Simulation summary

r²SCAN with HSE06 band edges run on spinel In2MgS4, In-site vacancy (V_In) (remark: further charges may be stable) finished: transition level above valence band (-1/-3) = 1.71 eV, transition level below conduction band (-1/-3) = 1.04 eV
r²SCAN with HSE06 band edges run on SbO2F (space group Cc, No. 9), C dopant on an O site (C_O), position 4a, x/a = 0.24, y/b = 0.38, z/c = 0.26 (remark: further charges may be stable) finished: transition level above valence band (-1/-2) = 2.88 eV, transition level below conduction band (-1/-2) = 0.36 eV
r²SCAN with HSE06 band edges run on perovskite SnCaO3, native Sn interstitial (Sn_i) (remark: further charges may be stable) finished: transition level above valence band (+4/+2) = 2.33 eV, transition level below conduction band (+4/+2) = 1.85 eV, transition level above valence band (+2/+1) = 4.10 eV, transition level below conduction band (+2/+1) = 0.09 eV, transition level above valence band (+1/0) = 4.16 eV, transition level below conduction band (+1/0) = 0.02 eV
hybrid DFT (HSE06) run on cesium thulium zinc telluride (CsTmZnTe3) (space group Cmcm, No. 63), Ba dopant on a Cs site (Ba_Cs) (remark: further charges may be stable; 4f levels left out) finished: transition level above valence band (+1/-1) = 1.97 eV, transition level below conduction band (+1/-1) = 0.11 eV